{"formula": "In2BP3", "sg": "Imm2", "xc": "HSE06 hybrid DFT", "calculated band gap [eV]": 0.98}